Simulation summary

Crystal  Space group  System  Theory  Result
Co2Ta9S6  #189  -0.75% isotropic strain within the (0001) plane  PBE  strain normal to the (0001) plane 0.705 %
Ni9Fe2Mn  #123  +0.5% isotropic strain within the (001) plane  MEAM (force field)  volume 11.3 Å³ per atom
Mn2EuSb2  #156  pressurized to 6 GPa  PBE  lattice constant a 4.324 Å; lattice constant c 7.238 Å; density 7.160 g/cm³; mean distance to the nearest neighbour 2.687 Å
HfC  P63mc  -  GW (G₀W₀@PBE)  theoretical smallest direct gap 1.154 eV